Computed values

SCAN run on Li2InSb (P4/mmm, #123), +2.4% biaxial strain in the (001) plane, other dimensions held (remark: doubtful: the k-mesh, or the interpolation on it, may be too coarse) finished: energy relative to the unstrained cell = 5.383 meV/atom, mean in-plane stress, positive in tension = 1.667 GPa